DFT results

The etch step (*Ge)GeHCl2 + HCl(g) → *GeH + GeHCl3(g) (HCl breaking the last Ge-Ge back bond) on Ge(111) surface with each topmost Ge atom bonded to one H atom (supercell cross-section 1.25 nm²) was studied in r²SCAN+rVV10 (remark: its k-points omit Γ, so the gap may be too wide), where its position of the slab's lowest empty electronic level after the step and loss of any gaseous product (vacuum level set to zero) equals -3.20 eV. An ordered monolayer of the carboxylic acid C19H38O2 (R-COOH → RCOO* + ½ H2, R = octadecyl) on unmodified palladium (111) (grafting density 4.36 molecules/nm², 2 per simulation cell) was studied in optB88-vdW on rev-vdW-DF2 geometries (remark: not checked against measurements; r2SCAN+rVV10's magnetism here may be an artefact), where its per-molecule reaction energy ΔE_r (from the uncoated surface and gaseous reactant, ΔE_r < 0 favorable) equals -2.49 eV. Within RPBE, a Ge DB (Ge_2Si back-bonded) near SiO2/relaxed Si0.25Ge0.75(001) (0.5 Å into the Si0.25Ge0.75 from interface 2, total charge 0, reaction: Ge-H + H′2 → Ge-H′ + HH′) (remark: one path at one site in one model; the same calculation in HSE06 missed its lab check) is found to have an initial state (IS) energy with the noninteracting neutral passivated defect and H2 gas molecule as the reference of 0.24 eV, a transition state (TS) energy with the non-interacting neutral passivated defect and H2 gas molecule as the reference of 3.07 eV and a ΔE of the final state (reference: passivated site alone at q = 0 and free H2) of 1.05 eV. An H atom (neighbours Zn at 1.68 Å (which has 3 O), In at 2.21 Å (5 O); nearest O at 2.59 and 2.86 Å) at an O vacancy holding one H (charge +1; as H on metal; the missing O was bonded to 2 In and 2 Zn; nearest metals Zn at 1.9 Å, In at 2.2 Å, In at 2.4 Å, Zn at 2.7 Å and Zn at 3.6 Å) in a-In-Zn-O (cation ratio In:Zn = 1:5) was studied in r2SCAN (remark: such values missed their lab check, which had only other elements; a learned potential made the glass), where its C_Q(²H) equals 0.049 MHz and its asymmetry parameter of the nuclear quadrupole interaction equals 0.31. Within r2SCAN, an In atom (neighbours O at 2.06, 2.11, 2.14, 2.26 and 2.38 Å; nearest metal In at 3.37 Å; 3.55 Å from the defect) at an O vacancy (charge +2; the missing O was bonded to 4 In; nearest metals In at 2.3 Å, In at 2.5 Å, In at 2.7 Å, In at 2.8 Å and Zn at 3.1 Å) in a-In-Zn-O (cation ratio In:Zn = 1:1) (remark: not checked against measurements; a learned potential made the glass; includes a lasting rearrangement of the glass; without the cell's charged background, about 0.2 eV higher per unit of positive charge; with the core hole its sign may differ) is found to have an In 1s binding energy shift in the initial-state approximation, relative to the In mean in the pristine film of 0.52 eV and a defect-induced initial-state shift in the In 1s binding energy of the same atom of 0.61 eV. a Ge vacancy near the interface of pseudomorphic Ge on Si(001) (5.1 Å into the Ge from interface 1, at a site bonded to 4 Ge) was studied in HSE06 (remark: one site in one model; shallow levels aren't counted), where its stable charge state at the Ge VBM equals 0.00 e and its stable charge state at the Ge CBM equals -2 e. Within r²SCAN+rVV10, bare InP(110) following chlorine adsorption, 2.7 × 10¹⁴ cm⁻² Cl added (1.47 nm^2 surface supercell) (remark: a rebuilt layer, which a real surface needn't reach; from a provisional projection) is found to have an initial mean ICOHP of intact In–P backbonds, surface In later bonded to 1 added Cl of -4.62 eV and an average In-P back-bond ICOHP after surface modification (unbroken bonds, surface In with 1 added Cl) of -4.60 eV. Within r2SCAN, F-43m GaSb containing 5.5×10²⁰ cm⁻³ of Se_Sb defects (3.12% of Sb sites) (ordered doping with neutral centers, lattice parameters constrained to undoped r2SCAN+rVV10 values, excluding spin-orbit coupling) (remark: not checked against measurements; the sampled k-points may miss some valleys) is found to have a penetration of the Fermi level into the conduction band of the impurity-free host with as many electrons in a uniform positive background of 0.539 eV. Sb-substituted 2H-MoSe2 (P63/mmc, 2.08% of Se replaced, N_Sb = 6.7×10²⁰ cm⁻³) (bulk layered host at its undoped r2SCAN+rVV10 lattice constants, regularly spaced neutral dopants, without spin-orbit effects) was studied in r²SCAN on r²SCAN+rVV10 geometries (remark: the same calculation in HSE06 missed its lab check), where its theoretical dopant-induced band-gap change ΔE_g between host-derived band edges equals -0.045 eV. Within HSE06-D3(BJ)//r²SCAN+rVV10, the ligand transfer F* + CH3OH → OCH3* + HF, which hands OCH3 to a top Li atom (originally bonded to 5 F) on LiF(100) slab (1.18 nm^2 surface supercell) (remark: not checked against measurements) is found to have a pre-reaction adsorption energy, negative for a bound state of -0.46 eV, a ΔE_r from isolated reactants to desorbed products of 0.89 eV, a reaction energy before product desorption, relative to the separated reactants of 0.46 eV and a product desorption energy of 0.43 eV. Within HSE06 on r²SCAN+rVV10 geometries, polar o-HfO2 co-doped with cation-site La (3.12%) and anion-site H (1.56%) (no applied stress, Hf31LaO63H quasirandom supercell (one configuration), homogeneous reversal via polar-spacer layer interchange) (remark: not checked against measurements; may be too low, as this method's own top may lie elsewhere; another path to the same state is lower) is found to have a ferroelectric switching barrier of 49.1 meV per formula unit. Bi replacing Y (BiY) in cubic yttrium(III) oxide in Ia-3 (charge -1, spin 1/2, on the Y site with 6 O at a mean 2.28 Å, about C3 symmetry, nucleus: O with 3 Y at 2.20 to 2.30 Å and 1 Bi at 2.37 Å, 2.37 Å from the atom with the most spin, mean of 3 alike) was studied in DD-PBE0 on HSE06 geometries (remark: this charge is never the stable one), where its a_iso(¹⁷O) equals -22.3 MHz, its anisotropic ¹⁷O hyperfine coupling constant b (A∥ = a + 2b) equals -6.89 MHz, its ¹⁷O NQCC equals -2.15 MHz and its local spin population from Voronoi analysis equals 0.059 electrons. the transition state in the aqueous cleavage of the Si-H bond of SiH(SiH3)2-H (a cluster model of silicon) by HF (1 further explicit water, etchant at 1 mol/L, direct path with no adduct; at this point: Si-F forms, Si-H breaks and H transfer) was studied in ωB97M-V/SMD//B3LYP-D4, where its Wiberg bond order between the central Si and the leaving H equals 0.60, its IAO partial charge of the central Si equals 0.60 e, its charge of the departing H atom in the intrinsic atomic orbital basis equals -0.26 e and its Wiberg bond order of the Si–F bond being formed equals 0.42. Within B3LYP-D4/C-PCM, the second transition state in the aqueous cleavage of the Ge-Ge bond of Ge(GeH3)(OH)2-GeH3 (a cluster model of germanium) by water (6 further explicit waters, in pure water, direct path with no adduct; at this point: H transfer) is found to have a d(Ge–Ge) for the bond to the leaving group of 5.157 angstrom and an imaginary frequency magnitude of 1006 cm^-1. Within ωB97M-V/C-PCM//B3LYP-D4, the aqueous cleavage of the Si-O bond of Si(OH)3-OC2H5 (a cluster model of deposited SiO2) by H3PO4 (3 further explicit waters, etchant at 1 mol/L, associative path) (remark: this method missed its lab check) is found to have a ΔG‡ at 25 °C (maximum rise in G from the reactants or any prior minimum) of 62.0 kJ/mol and a base-10 logarithm of the per-bond Eyring rate in s⁻¹ at 25 °C and an etchant concentration of 1 mol L⁻¹ of 1.9. Within HSE06 on r²SCAN+rVV10 geometries, wurtzite GaN with Li on 16.7% of the cation sites and Ta on 16.7% of the cation sites (stress-free, one quasi-random Ga32Li8Ta8N48 cell, uniform polarization reversal through the layered hexagonal structure) (remark: not checked against measurements) is found to have a ferroelectric switching barrier of 176.8 meV per formula unit.